Compound & Symmetry & System & Method & Remark & Result \\
\hline
cubic ScAl & Pm-3m & V_Al–S complex, S adjacent to 1 Al and 4 Sc & r2SCAN & - & Bader charge on S -1.73 e; S Bader volume 23.4 Å3 \\
O vacancy near the Si(001)/SiO2 boundary (model no. 3) & - & 0.1 Å into the amorphous SiO2 from interface 1, total charge 0, reaction: Si-Si + NH3 → Si-NH2 + H-Si & r²SCAN+rVV10 & one path at one site in one model; the bonds that change differ from those named; not checked against measurements & forward barrier height 1.64 eV; activation energy for the reverse reaction, Ea,r 1.99 eV; energy of the final state relative to the initial state -0.35 eV \\
excess fluorine atom in a-Ti35Al15N50 & - & in one cell, at the most stable site, with nearby atoms Al 1.77, Ti 2.05, Al 2.61 Å away, without zero-point energy & RPBE on rescaled r²SCAN geometries & not checked against measurements; a most stable site has a host atom moved to another place, and a lower one may have been missed; a learned potential made the glass & ΔE_sol per atom from F2(g) at the lowest-energy site -4.98 eV \\
monoclinic ZrO2(-111) hydroxylated to 4.5 bridged OH groups/nm² & - & Ta atom (in C12H29N3Ta; bonded to 3 N, and to 2 O of the surface) of the adsorbed product of the step O-H* + Ta(NtBu)(NEt2)3 → O-Ta(NtBu)(NEt2)2* + HNEt2, adsorbed at a surface density of 0.75 × 10¹⁴ per cm² & r²SCAN ΔSCF on r²SCAN+rVV10 geometries & its lab check passed, but had no case like this; its calibration, in a metal, may not carry over; the product may have lower forms; less sure for a transition metal in a compound & Ta 4f7/2 core-level binding energy (CLBE, from the surface's pre-adsorption vacuum level, aligned to one measured peak) 29.33 eV \\
bare Cu(110) & - & reaction H2O → OH* + H* (dissociative adsorption), 1.08 nm² cell & transition-state theory on r²SCAN+rVV10 & this method missed its lab check on barriers & log10 of the reaction rate per free site in s⁻¹ from the gas at 1 Torr and 100 °C 2.9; log10 of the reaction rate per free site in s⁻¹ from the gas at 1 Torr and 200 °C 2.8; log10 of the reaction rate per free site in s⁻¹ from the gas at 1 Torr and 300 °C 2.8; log10 of the reaction rate per free site in s⁻¹ from the gas at 1 Torr and 400 °C 2.8; lg(k/s⁻¹), adsorbed state → TS, at 100 °C 4.9; lg(k/s⁻¹), adsorbed state → TS, at 200 °C 6.4 \\
HfO2(001) (monoclinic, fluorinated, bridging F: 7.6 nm⁻²) & - & surface Hf atom (bonded to 4 O and 2 F, and to S of the adsorbate; 1.0 Å below the adsorbate-free surface's top heavy atom) beside intact adsorbed H2S, adsorbed at a surface density of 0.95 × 10¹⁴ per cm² & HSE06 ΔSCF on r²SCAN+rVV10 geometries & its lab check passed, but had no case like this; one of several forms of this termination; the surface is metastable, as it has a lower form; less sure for a transition metal in a compound & ΔEB(Hf 4f7/2) relative to the substrate line 0.05 eV \\
a-InGaZnO4 at a low density of 5.53 g/cm³ & - & O atom (neighbours Ga at 1.80 Å (which has 4 O), In at 2.13 Å (5 O), In at 2.20 Å (5 O); 2.74 Å from the defect) at an O vacancy (charge 0; the missing O was bonded to 2 In and 2 Ga; nearest metals Ga at 1.8 Å, In at 1.9 Å, Ga at 2.4 Å, In at 2.6 Å and Ga at 3.4 Å) & LAK on r²SCAN geometries & such values missed their lab check; a learned potential made the glass; the sign means little, as η is near 1 & ¹⁷O C_Q 5.00 MHz; asymmetry ηQ of the quadrupole coupling tensor 0.92 \\
freestanding GeO2 thin film with (100) surfaces and 6 cation layers derived from the orthorhombic α-PbO2-type structure (Pbcn) & - & indexed in a 4.3 × 5.3 × 4.8 Å basis, double-sided HF adsorption, 1 per side per 25 Å² cell & LDA on r²SCAN+rVV10 geometries & not checked against measurements; sensitive to the arrangement of H & absolute value of the vacuum-level discontinuity across the film 0.00 eV \\
gas-phase reaction NbCl4F + HF → NbCl3F2 + HCl & - & - & transition-state theory with Eckart tunneling on ωB97M-V//ωB97X-D3(BJ) & this method missed its lab check on rates & base-10 logarithm of the high-pressure-limit probability of reaction per collision at 100 °C -3.9; base-10 logarithm of the high-pressure-limit probability of reaction per collision at 200 °C -3.9; base-10 logarithm of the high-pressure-limit probability of reaction per collision at 300 °C -3.8; base-10 logarithm of the high-pressure-limit probability of reaction per collision at 400 °C -3.8 \\
cubic Ga7AlAs8 & F-43m & point defect Cu_{i}, chemically ordered alloy, elemental reservoirs (Δμi = 0 for all species) & rev-vdW-DF2 with HSE06 band edges & a lower state may be missing; not checked against measurements & defect formation energy at mid-gap 1.59 eV; thermodynamically stable charge state at EF = E_VBM + Eg/2 1 e \\
Pca2₁ ZrO2 with 6.25% Sc on cation sites and 3.12% Cl on anion sites & - & fully relaxed, single Zr30Sc2O62Cl2 SQS & LDA & not checked against measurements & average high-frequency dielectric constant ε∞ 5.54 \\
R3m-structured InGaZnO4 with 4.9×10²⁰ H atoms per cubic centimeter in place of 1% of its O atoms & - & Ga and Zn in different layers, q = 0 dopant with periodic images, nearest neighbors 1 Ga and 3 Zn, r2SCAN lattice of the undoped host, no SOC & r2SCAN & the same calculation in HSE06 missed its lab check & Fermi energy referenced to the VBM 2.557 eV; optical band gap widening 0.815 eV; m*_opt (electrons) 0.380 m_0; unscreened free-carrier plasma energy 1.33 eV \\
hexagonal Ti5Si3 & P63/mcm & V_Si–H complex, H coordinated by 3 Ti, vacancy formation energy included, H referenced to H2 gas and removed Si to elemental Si & RPBE on rescaled r²SCAN geometries & not checked against measurements & solution energy without ZPE correction 2.97 eV; energy of dissolution (r2SCAN ZPVE included) 3.03 eV \\
anatase TiO2 & - & point defect Cr_{Ti}, charge 0, spin 1, about C2v symmetry, nucleus: Ti with 6 O at 1.94 to 1.98 Å, 3.75 Å from the atom with the most spin, mean of 2 alike & PBEsol on HSE06 geometries & not checked against measurements & ⁴⁷Ti quadrupolar coupling constant 9.46 MHz \\
Pd on Al sites at the (211) twin boundary in θ-CuAl2 & - & solute on the Al site 1.5 Å away from the interface plane, boundary area of 0.74 nm² per solute atom & r2SCAN & not checked against measurements & energy change on moving the solute from a substitutional site in bulk CuAl2 to the segregation site -0.44 eV \\
cubic Si & Fd-3m & Si-site Pd impurity at the 30-degree Shockley partial dislocation, Burgers vector 1/6⟨112⟩, line along ⟨110⟩, glide plane (111), core structure: glide set, with its core atoms paired along the line, one defect per 15.4 Å of line & HSE06 on r²SCAN geometries & not checked against measurements & charge transition level ε(0/-1) in the bulk, relative to the VBM 0.87 eV \\